HSE06 predicts that CsPdCr2O8 in P-3 has a max abs(m) in Pd atomic spheres of 0.55 μ_B.